{"compound": "NbTa2Hf9O3", "space_group": "P-3m1", "method": "PBEsol", "remark": "doubtful: the cell and its end members may not have kept one structure", "Hf3NbO–Hf3TaO mixing energy (Pm-3m endmembers as reference) [meV per atom]": -0.347}